Calculated properties

the tetragonal ScHf4Zn5 (101) surface (P4/mmm) (thickness t = 9.6 Å) was studied in HSE06, where its E_vac − E_F equals 3.79 eV.
monoclinic CaAg3Ga3 (P21/m) was studied in PBEsol, where its θ_D^el equals 232.1 K.
The point defect Au(Cu) in tetragonal Ta2CuAl5 (P4/mmm) (1 out of 4) was studied in r2SCAN, where its mean density of states in a window of roughly ±0.4 eV centred on E_F equals 0.512 states/eV per atom.
A neutral Pd vacancy (site 2 of 4) in Nb2Pd9Sb (P4/mmm) (24-atom cell, from the pure elements) was studied in PBEsol, where its energy of formation equals 2.41 eV.